Computed values

formula  symmetry  method  remark  formation enthalpy [eV per atom]
monoclinic In$_{2}$GaAlSb$_{3}$P  Cm  r²SCAN  -  -0.3
monoclinic Ag$_{3}$PS$_{2}$Te$_{2}$  C2  r2SCAN+SOC  doubtful: it includes the strain energy of another functional's geometry  -0.1
tetragonal cesium silver chloride (CsAgCl$_{2}$)  P4/nmm  LAK  doubtful: it includes the strain energy of another functional's geometry  -1.6
MgBeSi2As4  I-4  DFT-LDA  -  -0.2
tetragonal magnesium cadmium sulfide (MgCdS$_{2}$)  I$\bar{4}$2d  WC  doubtful: it includes the strain energy of another functional's geometry  -1.0
tetragonal Th$_{4}$N$_{4}$Br$_{3}$Cl  I4mm  PET-MAD-S 1.6 (machine-learned potential)  -  -2.3
monoclinic ZrTeS$_{4}$  P2/m  optB88-vdW  -  -1.0
orthorhombic NbRu$_{3}$RhAl$_{3}$ intermetallic  Amm2  MACE-MPA-0 (machine-learned potential)  -  -0.7
orthorhombic rubidium niobium selenide (RbNbSe$_{3}$)  Cmc2$_{1}$  BLYP  doubtful: it includes the strain energy of another functional's geometry  -1.1
tetragonal CaLu$_{2}$SbN  P4/mmm  r2SCAN+SOC  -  -1.1
tetragonal LaRhSn$_{3}$ intermetallic  I4mm  vdW-DF-cx  -  -0.6
tetragonal LaPt$_{4}$Zn$_{2}$ intermetallic  I4/mmm  PET-OMat-S (machine-learned potential)  -  -0.7
trigonal Ti$_{3}$WC$_{2}$As$_{2}$  P3m1  GGA-PBEsol  -  -0.8
rhombohedral Ga$_{4}$Al$_{3}$P$_{3}$Sb$_{4}$  R3m  r2SCAN+D4  -  -0.3
rhombohedral H$_{4}$SnNCl$_{3}$  R3  GAM  -  -0.8
trigonal VTa$_{3}$CN$_{3}$  P3m1  BLYP  doubtful: it includes the strain energy of another functional's geometry  -1.0
rhombohedral Y$_{2}$Cu$_{3}$Zn intermetallic  R$\bar{3}$m  HSE  -  -0.2
tetragonal ZrTiAg intermetallic  P4/mmm  HSE  -  0.0
hexagonal Hf$_{2}$In intermetallic  P6$_{3}$/mmc  GGA-PBEsol  -  -0.2
rhombohedral lead germanide (PbGe$_{4}$)  R3m  AM05  doubtful: it includes the strain energy of another functional's geometry  0.2
orthorhombic FeCo$_{2}$In$_{2}$Ga$_{2}$ intermetallic  Fmmm  DFT-LDA  doubtful: it includes the strain energy of another functional's geometry  0.0
monoclinic Mo$_{2}$SSe$_{3}$  C2/m  r2SCAN+rVV10  -  -0.8
tetragonal SrNiSiN  P4/nmm  GGA-PBEsol  -  -0.9
TiRuGe  P-62m  r2SCAN+rVV10  -  -0.7